{"formula": "InGaNAs", "sg": "P3m1", "xc": "LDA", "volume [Å3/atom]": 18}